First-principles data

rutile germanium oxide (P4₂/mnm, no. 136), As substitutional on Ge, charge 0, spin 1/2, about D2h symmetry, nucleus: Ge with 6 O at 1.86 to 1.91 Å, 3.45 Å from the atom with the most spin, mean of 4 alike by DD-PBE0 on HSE06 geometries (remark: this charge is never the stable one) => germanium-73 quadrupole coupling constant (QCC) 19.1 MHz, local spin population from Voronoi analysis 0.005 electrons